titanium disilicide (TiSi$_2$) in Cmcm, free-standing 0.45 nm diameter [100] nanowire, 4 atoms per repeat, as TiSi3
functional: PBEsol on rescaled r2SCAN geometries
remark: partly reconstructed from the ideal cut
maximum atomic magnetic moment: 1.16 μ_B
lowest signed atom-resolved magnetic moment (positive along the largest moment): -0.02 μ_B
summed site magnetic moments Σm_i per 4-atom cell: 1.11 μ_B

amorphous oxide with a metal composition of In:Ga:Zn = 2:3:1, O atom (bonded to 2 In and 1 Ga; 3.25 Å from the defect) at an O vacancy (charge 0; the missing O was bonded to 2 In and 2 Ga; nearest metals Ga at 1.6 Å, In at 2.0 Å, In at 2.2 Å, Ga at 2.2 Å and Zn at 3.5 Å)
functional: HSE06 on r2SCAN geometries
remark: such values missed their lab check; a learned potential made the glass
C_Q(¹⁷O): 3.62 MHz

amorphous In-Ga-Zn oxide (In:Ga:Zn = 2:1:3), O atom (neighbours Zn at 1.93 Å (which has 4 O), Zn at 1.96 Å (5 O), Zn at 1.99 Å (4 O), Zn at 2.06 Å (4 O)), defect-free, quenched sample 5, 1 eV broadening, energy scale calibrated to ZnO's measured peak
functional: LAK with a full core hole on r2SCAN geometries
remark: such values missed their lab check; a learned potential made the glass
oxygen K-edge XAS onset (0.25 Mb cross-section threshold): 532.33 eV
spectral centroid E$_c$ of the oxygen K-edge absorption in the range 528 to 548 eV: 538.31 eV
O K-edge XAS peak position (1st of 3 peaks): 534.7 eV
energy of the 2nd of 3 maxima in the oxygen K-edge X-ray absorption spectrum: 536.6 eV
E$_{peak}$ (O K-edge absorption, peak 3 of 3): 543.9 eV

initially clean m-WO$_3$(001) after O → 2 Br exchange at 2.8 O sites per nm², 1.08 nm² cell
functional: r2SCAN+rVV10
mean Bader charge of added Br bonded to 1 W: -0.39 e
mean Br-W bond length for added Br bonded to 1 W: 2.477 Å

Ge–Si bond oxidation by peracetic acid in water (Ge(SiH$_3$)(OH)F–SiH$_3$ cluster model of SiGe), 3 further explicit waters, etchant at 1 mol/L, multistep oxidation
functional: r2SCAN-D4/SMD//B3LYP-D4
remark: this method missed its lab check
complexation free energy at 25 °C (reactant complex minus separated reactants): 13.9 kJ/mol
Gibbs free energy of the first transition state (Si-O bond formation and 3 H transfers) relative to the separated reactants at 25 °C: 50.6 kJ/mol
ΔG of the pre-cleavage intermediate measured from the separated reactants at 25 °C: 44.5 kJ/mol
Gibbs energy of the second transition state relative to the separated reactants (Ge-O forms, Ge-Si breaks, O-O breaks and 2 H transfers, 25 °C): 51.8 kJ/mol
relative Gibbs energy of the post-reaction complex (25 °C, separated reactants as zero): -436.1 kJ/mol

the gas-phase abstraction Ti(CH3CH(CH3)O)4 + OH → Ti(CH3CH(CH2)O)(CH3CH(CH3)O)3 + H2O
functional: transition-state theory with Eckart tunneling on ωB97M-V//ωB97X-D3(BJ)
remark: not checked against measurements; overstated, as the saddle lies below the reactants
high-pressure-limit log₁₀(reaction efficiency per collision) at 100 °C: -2.2
high-pressure-limit log₁₀(reaction efficiency per collision) at 200 °C: -2.7
high-pressure-limit log₁₀(reaction efficiency per collision) at 300 °C: -3.0
high-pressure-limit log₁₀(reaction efficiency per collision) at 400 °C: -3.2

monoclinic zirconia, substitutional N impurity at the O site paired with a substitutional Si impurity at the Zr site, charge 0, spin 1/2, on the O site with 4 Zr at a mean 2.21 Å, about C1 symmetry
functional: r2SCAN on HSE06 geometries
remark: this charge is never the stable one
integrated spin density summed over all N sites: 0.77 electrons
integrated spin density summed over all O sites: 0.23 electrons
integrated spin density summed over all Si sites: -0.01 electrons
integrated spin density summed over all Zr sites: 0.01 electrons

amorphous InGaZnO4 (cooled at 3 K/ps), O atom (bonded to 1 In and 2 Ga; 2.55 Å from the defect) at an O vacancy with one H 3.6 Å away (charge -1; as H on metal; the missing O was bonded to 2 In and 1 Zn; the metals nearest to the vacant site are Zn at 1.4 Å, Ga at 1.5 Å, In at 2.4 Å, Zn at 2.9 Å and Zn at 3.5 Å)
functional: LAK on r2SCAN geometries
remark: such values missed their lab check; a learned potential made the glass; metals trap two of the electrons, and in HSE06 such forms are almost never as stable as charge +1
C_Q(¹⁷O): 4.97 MHz